Computed values

crystal	symmetry	case	theory	remark	result
rhombohedral Co2PdNi4	R3m	-	SevenNet-l3i5 (machine-learned potential)	-	formation energy from the elements 0.04 eV atom⁻¹
monoclinic Ba5Sr2Ca5	C2/m	neutral V_Sr, 36-atom supercell, elemental reference states	r²SCAN	-	formation enthalpy 1.02 eV
rhombohedral Mg2GaAl3O8	R3m	neutral Al_Mg (6-fold site), cell size N_atoms = 56	GGA-PBEsol	-	calculated width of the largest electronic gap close to EF 3.423 eV; calculated E_gap (HOMO-LUMO) 0.000 eV
GaI2	C2	(100) surface, 8.2 Å film	r2SCAN+rVV10	-	VBM depth below vacuum 6.57 eV
trigonal BaPb2S3	P-3m1	neutral V_Pb, cell size N_atoms = 24	HLE17	-	calculated width of the largest electronic gap close to EF 1.837 eV; calculated E_gap (HOMO-LUMO) 0.432 eV
rhombohedral LiSr3NbO6	R-3c	-	RS-DDH	-	calculated width of the largest electronic gap close to EF 5.530 eV; calculated E_gap (HOMO-LUMO) 5.530 eV
monoclinic CaMg3C6	Pm	-	PET-MAD-S 1.6 (machine-learned potential)	-	bulk modulus B0 89 GPa
monoclinic Ag2HgGeSSe3	Cm	-	PET-MAD-S 1.6+D3(BJ) (machine-learned potential)	-	lowest zone-center optical phonon frequency (negative if imaginary) 20.55 cm^-1
Ag3Cu4	I4/mmm	(100) surface, 4.2 Å film	DFT-LDA	-	vacuum work function 4.40 eV
rhombohedral InAl3P3As	R3m	neutral In_P (next to 1 Al and 3 In), cell size N_atoms = 32	BLYP	doubtful	total spin magnetic moment of the cell 0.179 μB; largest single-site spin moment (m_max) 0.056 μB
cubic TaRuCoGa	F-43m	-	r2SCAN+rVV10	-	mean density of states in a window of roughly ±0.4 eV centred on EF 0.363 states/eV per atom; spin polarization ratio near the Fermi energy 92.37 %; largest single-site spin moment (m_max) 1.142 μB
Y3Cu4Si2	C2/m	-	HSE	doubtful: it includes the strain energy of another functional's geometry	formation energy from the elements -0.56 eV atom⁻¹